amorphous In-Ga-Zn oxide (In:Ga:Zn = 2:1:3), O atom (bonded to 1 In and 4 Zn; 3.39 Å from the defect) at interstitial H (charge -1; as a hydroxyl; nearest metals Zn at 2.3 Å, Zn at 2.3 Å, Zn at 2.5 Å, Zn at 2.6 Å and Zn at 2.8 Å); r²SCAN (remark: such values missed their lab check; a learned potential made the glass; metals trap two of the electrons, and in HSE06 such forms are almost never as stable as charge +1; includes a lasting rearrangement of the glass); electric quadrupole coupling constant C_Q of the O-17 nucleus: 3.38 MHz; quadrupole asymmetry parameter η: 0.32
amorphous In-Ga-Zn oxide (In:Ga:Zn = 3:2:1), O atom (bonded to 3 In and 1 Zn; 3.35 Å from the defect) at an O vacancy (charge +2; the missing O was bonded to 1 Ga and 3 Zn; nearest metals Zn at 2.4 Å, Zn at 2.5 Å, Zn at 2.6 Å, Ga at 2.7 Å and In at 3.1 Å); r²SCAN (remark: such values missed their lab check; a learned potential made the glass); electric quadrupole coupling constant C_Q of the O-17 nucleus: 2.12 MHz; quadrupole asymmetry parameter η: 0.38
In-Ga-Zn oxide (amorphous, 1:4:1 metal atomic ratio), O atom (bonded to 1 In, 1 Ga and 1 Zn; 2.64 Å from the defect) at an O vacancy holding two H (charge 0; as two H on metals; the missing O was bonded to 1 In, 1 Ga and 2 Zn; nearest metals Zn at 1.9 Å, Zn at 2.0 Å, In at 2.2 Å, Ga at 2.3 Å and Ga at 3.6 Å); LAK on r2SCAN geometries (remark: such values missed their lab check; a learned potential made the glass; includes a lasting rearrangement of the glass); electric quadrupole coupling constant C_Q of the O-17 nucleus: 3.69 MHz
amorphous In-Ga-O with In:Ga = 1:5, O atom (bonded to 2 In and 2 Ga at 1.90 to 2.32 Å), pristine, quenched model 4; r2SCAN with semicore states (remark: such values missed their lab check; a learned potential made the glass); electric quadrupole coupling constant C_Q of the O-17 nucleus: 2.23 MHz
amorphous Ga2O3, O atom (bonded to 3 Ga; 3.09 Å from the defect) at an O vacancy (charge 0; the missing O was bonded to 3 Ga; nearest metals Ga at 1.6 Å, Ga at 1.6 Å, Ga at 2.7 Å, Ga at 3.1 Å and Ga at 3.6 Å); LAK on r2SCAN geometries (remark: such values missed their lab check; a learned potential made the glass); electric quadrupole coupling constant C_Q of the O-17 nucleus: 4.71 MHz
In-Ga-Zn oxide (amorphous, 5:1:6 metal atomic ratio), O atom (bonded to 1 In, 1 Ga and 2 Zn; 3.39 Å from the defect) at an O vacancy (charge 0; the missing O was bonded to 4 Zn; nearest metals Zn at 1.6 Å, Zn at 1.6 Å, Zn at 1.7 Å, Zn at 2.1 Å and Ga at 3.5 Å); HSE06 on r2SCAN geometries (remark: such values missed their lab check; a learned potential made the glass); electric quadrupole coupling constant C_Q of the O-17 nucleus: -1.54 MHz
amorphous Ga-Zn-O with Ga:Zn = 1:5, O atom (bonded to 4 Zn; 3.26 Å from the defect) at interstitial H (charge -1; as H on metal; nearest metals Zn at 1.7 Å, Zn at 1.7 Å, Ga at 2.9 Å, Zn at 3.2 Å and Zn at 3.2 Å); HSE06 on r2SCAN geometries (remark: such values missed their lab check; a learned potential made the glass; usually not the lowest form at this charge); electric quadrupole coupling constant C_Q of the O-17 nucleus: -1.86 MHz
amorphous In-Ga-Zn oxide (In:Ga:Zn = 3:1:1), O atom (bonded to 2 In and 1 Zn; 2.78 Å from the defect) at an O vacancy holding two H (charge 0; as two H on metals; the missing O was bonded to 1 In and 2 Ga; nearest metals Ga at 2.0 Å, Ga at 2.2 Å, In at 2.7 Å, In at 3.4 Å and In at 3.6 Å); LAK on r2SCAN geometries (remark: such values missed their lab check; a learned potential made the glass); electric quadrupole coupling constant C_Q of the O-17 nucleus: 5.24 MHz
amorphous In-Zn-O with In:Zn = 5:1, O atom (bonded to 4 In; 3.53 Å from the defect) at interstitial H (charge -1; as H on metal; nearest metals In at 1.9 Å, In at 2.0 Å, In at 2.9 Å, In at 3.1 Å and In at 3.3 Å); r²SCAN (remark: such values missed their lab check; a learned potential made the glass; usually not the lowest form at this charge; includes a lasting rearrangement of the glass); electric quadrupole coupling constant C_Q of the O-17 nucleus: -2.39 MHz; quadrupole asymmetry parameter η: 0.36
In-Ga-Zn oxide (amorphous, 1:2:1 metal atomic ratio), O atom (bonded to 1 In, 2 Ga and 1 Zn; to 1 In and 2 Ga without the defect; 3.71 Å from the defect) at interstitial H (charge +1; as a hydroxyl; nearest metals Zn at 2.4 Å, Ga at 2.5 Å, In at 2.7 Å, Zn at 2.8 Å and Zn at 2.9 Å); HSE06 on r2SCAN geometries (remark: such values missed their lab check; a learned potential made the glass; the sign means little, as η is near 1); electric quadrupole coupling constant C_Q of the O-17 nucleus: 2.73 MHz
amorphous Ga-Zn-O with Ga:Zn = 1:1, O atom (bonded to 1 Ga and 3 Zn; 3.50 Å from the defect) at an O vacancy holding one H (charge +1; as H on metal; the missing O was bonded to 1 Ga and 2 Zn; nearest metals Zn at 2.0 Å, Ga at 2.1 Å, Zn at 2.3 Å, Ga at 2.9 Å and Ga at 3.2 Å); r²SCAN (remark: such values missed their lab check; a learned potential made the glass); electric quadrupole coupling constant C_Q of the O-17 nucleus: -2.12 MHz; quadrupole asymmetry parameter η: 0.52
amorphous Ga-Zn-O with Ga:Zn = 5:1, O atom (bonded to 3 Ga at 1.87 to 1.91 Å), pristine, quenched model 7; r2SCAN with semicore states (remark: such values missed their lab check; a learned potential made the glass); electric quadrupole coupling constant C_Q of the O-17 nucleus: 5.93 MHz
amorphous In-Zn-O with In:Zn = 1:5, O atom (bonded to 3 In and 1 Zn; 2.44 Å from the defect) at an O vacancy (charge +2; the missing O was bonded to 2 In and 2 Zn; nearest metals Zn at 2.3 Å, Zn at 2.4 Å, In at 2.4 Å, In at 2.7 Å and Zn at 2.9 Å); r²SCAN (remark: such values missed their lab check; a learned potential made the glass); electric quadrupole coupling constant C_Q of the O-17 nucleus: -2.62 MHz; quadrupole asymmetry parameter η: 0.46
amorphous Ga-Zn-O with Ga:Zn = 1:2, O atom (bonded to 4 Zn; 2.86 Å from the defect) at an O vacancy (charge +2; the missing O was bonded to 1 Ga and 2 Zn; nearest metals Zn at 2.0 Å, Ga at 2.0 Å, Zn at 2.2 Å, Ga at 3.2 Å and Zn at 3.2 Å); r²SCAN (remark: such values missed their lab check; a learned potential made the glass; includes a lasting rearrangement of the glass); electric quadrupole coupling constant C_Q of the O-17 nucleus: 1.12 MHz; quadrupole asymmetry parameter η: 0.84
amorphous In-Ga oxide (In:Ga = 1:2), O atom (bonded to 1 In and 2 Ga at 1.84 to 2.17 Å), defect-free, quenched sample 4; r2SCAN with semicore states (remark: such values missed their lab check; a learned potential made the glass); electric quadrupole coupling constant C_Q of the O-17 nucleus: 6.02 MHz
amorphous In-Ga-O with In:Ga = 2:1, O atom (bonded to 2 In and 2 Ga; 3.37 Å from the defect) at an O vacancy (charge 0; the missing O was bonded to 2 In and 1 Ga; nearest metals Ga at 1.5 Å, In at 1.9 Å, In at 2.4 Å, In at 3.2 Å and Ga at 3.3 Å); HSE06 on r2SCAN geometries (remark: such values missed their lab check; a learned potential made the glass); electric quadrupole coupling constant C_Q of the O-17 nucleus: 2.41 MHz
amorphous Ga-Zn oxide (Ga:Zn = 2:1), O atom (neighbours Ga at 1.84 Å (which has 4 O), Ga at 1.88 Å (4 O), Ga at 1.92 Å (5 O); 1.85 Å from the defect) at an O vacancy (charge +2; the missing O was bonded to 2 Ga and 1 Zn; nearest metals Ga at 1.9 Å, Ga at 2.2 Å, Zn at 2.5 Å, Ga at 3.4 Å and Ga at 3.5 Å); LAK on r2SCAN geometries (remark: such values missed their lab check; a learned potential made the glass); electric quadrupole coupling constant C_Q of the O-17 nucleus: 4.89 MHz; quadrupole asymmetry parameter η: 0.52
amorphous In-Zn-O with In:Zn = 1:3, O atom (bonded to 2 In and 2 Zn; 2.90 Å from the defect) at an O vacancy holding one H (charge -1; as H on metal; the missing O was bonded to 1 In and 3 Zn; nearest metals In at 1.5 Å, Zn at 1.8 Å, Zn at 1.9 Å, Zn at 2.2 Å and In at 3.3 Å); r²SCAN (remark: such values missed their lab check; a learned potential made the glass; it may ionize in a larger cell; metals trap two of the electrons, and in HSE06 such forms are almost never as stable as charge +1); electric quadrupole coupling constant C_Q of the O-17 nucleus: 1.61 MHz; quadrupole asymmetry parameter η: 0.34
In-Ga-Zn oxide (amorphous, 1:3:6 metal atomic ratio), O atom (bonded to 1 Ga and 2 Zn at 1.82 to 1.93 Å), pristine, quenched model 6; r2SCAN with semicore states (remark: such values missed their lab check; a learned potential made the glass); electric quadrupole coupling constant C_Q of the O-17 nucleus: 4.86 MHz
In-Ga-Zn oxide (amorphous, 2:1:1 metal atomic ratio), O atom (bonded to 2 In, 1 Ga and 1 Zn; 3.30 Å from the defect) at an O vacancy holding two H (charge 0; as two H on metals; the missing O was bonded to 1 In, 2 Ga and 1 Zn; nearest metals Ga at 1.7 Å, Zn at 1.8 Å, In at 2.2 Å, Ga at 3.1 Å and In at 3.7 Å); HSE06 on r2SCAN geometries (remark: such values missed their lab check; a learned potential made the glass); electric quadrupole coupling constant C_Q of the O-17 nucleus: 2.34 MHz
low-density non-crystalline InGaZnO₄ (mass density 5.24 g/cm³), O atom (bonded to 2 In and 2 Zn; 3.05 Å from the defect) at an O vacancy with one H 2.8 Å away (charge -1; as H on metal; the missing O was bonded to 2 Ga and 2 Zn; the metals nearest to the vacant site are Ga at 1.5 Å, Ga at 1.6 Å, Zn at 2.5 Å, Zn at 2.8 Å and Ga at 3.6 Å); LAK on r2SCAN geometries (remark: such values missed their lab check; a learned potential made the glass; metals trap two of the electrons, and in HSE06 such forms are almost never as stable as charge +1); electric quadrupole coupling constant C_Q of the O-17 nucleus: 5.72 MHz
amorphous In-Ga-Zn oxide (In:Ga:Zn = 10:1:1), O atom (bonded to 2 In and 1 Ga; to 3 In and 1 Ga without the defect; 2.37 Å from the defect) at an O vacancy (charge +2; the missing O was bonded to 2 In and 1 Ga; nearest metals Ga at 2.1 Å, In at 2.4 Å, In at 2.4 Å, Zn at 2.9 Å and In at 3.5 Å); r²SCAN (remark: such values missed their lab check; a learned potential made the glass); electric quadrupole coupling constant C_Q of the O-17 nucleus: 4.88 MHz; quadrupole asymmetry parameter η: 0.50
amorphous In-Zn-O with In:Zn = 1:1, O atom (bonded to 3 In and 1 Zn; 2.58 Å from the defect) at an O vacancy with one H 2.2 Å away (charge -1; as H on metal; the missing O was bonded to 2 In and 1 Zn; the metals nearest to the vacant site are In at 1.6 Å, In at 1.8 Å, Zn at 2.3 Å, In at 3.2 Å and In at 3.3 Å); HSE06 on r2SCAN geometries (remark: such values missed their lab check; a learned potential made the glass; the structure isn't a minimum in HSE06; it may ionize in a larger cell; metals trap two of the electrons, and in HSE06 such forms are almost never as stable as charge +1); electric quadrupole coupling constant C_Q of the O-17 nucleus: -1.48 MHz
amorphous In-Ga-O with In:Ga = 1:1, O atom (bonded to 1 In and 2 Ga at 1.85 to 2.19 Å), pristine, quenched model 8; r2SCAN with semicore states (remark: such values missed their lab check; a learned potential made the glass); electric quadrupole coupling constant C_Q of the O-17 nucleus: 2.96 MHz